{"compound": "dissociation of adsorbed CF₂ into adsorbed CF and F on Rh(100)", "method": "rev-vdW-DF2", "F-C bond length in the transition state (breaking bond) [Å]": 1.73, "rigid-slab imaginary frequency at the first-order saddle point, given as a positive number [cm⁻¹]": 306, "net Bader charge on the adsorbate in the activated complex [e]": -0.53, "change in forward activation energy on including zero-point energy [eV]": -0.04}